First-principles data

With r²SCAN+U, we obtain for Fe5Sb(PO4)6 (P1) an E(VB) − E(VB−1) in the spin channel of the valence-band maximum of 0.47 eV and an energy distance to the opposite-spin VBM of 1.18 eV.

Calculations on orthorhombic BaAg2Zn3 (Cmcm) with r2SCAN yield a ΔE_f of -0.2 eV/atom.

With r²SCAN+rVV10, we obtain for rhombohedral Mn3PtS8 (R-3m) a ΔE_f of -0.7 eV/atom.

With r2SCAN, we obtain for monoclinic Ti2V4Al3C3 (C2/c) (remark: metallic, and in good metals electrons carry most of the heat) a K/G of 1.35, a compressional wave velocity of 8.64 km/s, a v_t of 5.27 km/s, a mean acoustic wave velocity of 5.82 km/s, a Debye temp. of 749 K and a κ_min of 2.0 W/m-K.